Simulation summary

Calculations on Mg on In's site next to N on O's site in bixbyite In2O3 in Ia-3 (charge +2, spin 1, on the In site with 6 O at a mean 2.19 Å, about C1 symmetry, nucleus: N with 1 O at 1.26 Å, 1 Mg at 2.33 Å and 2 In at 2.51 to 2.55 Å, part of the defect and with the most spin) with DD-PBE0 on HSE06 geometries yield an isotropic ¹⁴N hyperfine coupling a of 18.6 MHz, an axial ¹⁴N hyperfine coupling b (A∥ = a + 2b) of -17.4 MHz, a quadrupole coupling eQVzz/h of ¹⁴N of 1.89 MHz and a net spin on the atom (in its Voronoi cell) of 1.238 electrons. With r2SCAN on HSE06 geometries, we obtain for an Y-for-Ge substitution paired with a N-for-O substitution in alpha-quartz germanium oxide (charge +1, spin 1/2, about C1 symmetry, nucleus: N with 1 O at 1.33 Å, 1 Ge at 1.89 Å and 1 Y at 2.37 Å, part of the defect and with the most spin) (remark: a lower, rearranged state exists; in a test radical the isotropic part was over 25% off the all-electron value) an isotropic ¹⁴N hyperfine coupling a of 48.1 MHz and an axial ¹⁴N hyperfine coupling b (A∥ = a + 2b) of 36.0 MHz. With DD-PBE0 on HSE06 geometries, we obtain for Zn on Ga's site next to Zn on Ga's site in wurtzite GaN in P63mc (charge 0, spin 1, about Cs symmetry, nucleus: N with 2 Ga at 1.93 Å and 2 Zn at 2.06 Å, with the most spin) (remark: probably depends on the cell's size) an isotropic ¹⁴N hyperfine coupling a of 8.59 MHz, an axial ¹⁴N hyperfine coupling b (A∥ = a + 2b) of 10.7 MHz, a quadrupole coupling eQVzz/h of ¹⁴N of 2.98 MHz and a net spin on the atom (in its Voronoi cell) of 0.550 electrons. With r2SCAN on HSE06 geometries, we obtain for an Al vacancy defect paired with a Ga-for-Al substitution in wurtzite aluminium nitride in P6₃mc (charge -2, spin 1/2, about Cs symmetry, nucleus: N with 2 Al at 1.86 Å and 1 Ga at 1.92 Å, with the most spin) (remark: in a test radical the isotropic part was over 25% off the all-electron value) an isotropic ¹⁴N hyperfine coupling a of 53.8 MHz and an axial ¹⁴N hyperfine coupling b (A∥ = a + 2b) of 35.4 MHz. With HSE06, we obtain for Re on Si's site in β-Si3N4 in P63/m (charge +2, spin 1/2, about Cs symmetry, nucleus: N with 2 Si at 1.79 Å and 1 Re at 1.87 Å, 1.87 Å from the atom with the most spin) an isotropic ¹⁴N hyperfine coupling a of 4.87 MHz, an axial ¹⁴N hyperfine coupling b (A∥ = a + 2b) of 9.25 MHz, a quadrupole coupling eQVzz/h of ¹⁴N of -1.56 MHz, a field-gradient asymmetry η of 0.20, a net spin on the atom (in its Voronoi cell) of 0.165 electrons and a net s spin on the atom (in its PAW sphere) of 0.004 electrons. With HSE06, we obtain for a B-on-N antisite defect in c-boron nitride (charge 0, spin 1, about Cs symmetry, nucleus: N with 4 B at 1.55 to 1.58 Å, 2.6 Å from the atom with the most spin, mean of 2 alike) (remark: the ground state is unsure) an isotropic ¹⁴N hyperfine coupling a of 3.99 MHz, an axial ¹⁴N hyperfine coupling b (A∥ = a + 2b) of 1.49 MHz, a quadrupole coupling eQVzz/h of ¹⁴N of -0.25 MHz, a field-gradient asymmetry η of 0.54, a net spin on the atom (in its Voronoi cell) of 0.046 electrons and a net s spin on the atom (in its PAW sphere) of 0.003 electrons. With HSE06, we obtain for F on O's site next to N on O's site in theta-Al2O3 in C2/m (charge -1, spin 1/2, on the O site with 3 Al at a mean 1.83 Å and the O site with 4 Al at a mean 1.93 Å, about C1 symmetry, nucleus: N with 4 Al at 1.81 to 1.91 Å, part of the defect, 4.23 Å from the atom with the most spin) (remark: this charge is never the stable one) an isotropic ¹⁴N hyperfine coupling a of 2.18 MHz, an axial ¹⁴N hyperfine coupling b (A∥ = a + 2b) of 0.13 MHz, a quadrupole coupling eQVzz/h of ¹⁴N of -0.58 MHz, a field-gradient asymmetry η of 0.46, a net spin on the atom (in its Voronoi cell) of 0.002 electrons and a net s spin on the atom (in its PAW sphere) of 0.001 electrons. Calculations on a Ga self-interstitial paired with a N-for-O substitution in β-gallia in C2/m (charge +1, spin 1/2, on the O site with 3 Ga at a mean 1.87 Å, about Cs symmetry, nucleus: N with 4 Ga at 1.87 to 1.98 Å, part of the defect, 1.96 Å from the atom with the most spin) with r2SCAN on HSE06 geometries (remark: this charge is never the stable one; in a test radical the isotropic part was over 25% off the all-electron value) yield an isotropic ¹⁴N hyperfine coupling a of -0.54 MHz and an axial ¹⁴N hyperfine coupling b (A∥ = a + 2b) of 0.10 MHz. With PBEsol on HSE06 geometries, we obtain for an O-on-N antisite defect paired with a B-for-Si substitution in disilicon dinitride oxide in Cmc2₁ (charge +1, spin 1/2, about C1 symmetry, nucleus: N with 1 B at 1.55 Å and 2 Si at 1.82 to 1.84 Å, with the most spin) an isotropic ¹⁴N hyperfine coupling a of 12.6 MHz, an axial ¹⁴N hyperfine coupling b (A∥ = a + 2b) of 21.2 MHz, a quadrupole coupling eQVzz/h of ¹⁴N of 0.61 MHz and a net spin on the atom (in its Voronoi cell) of 0.445 electrons.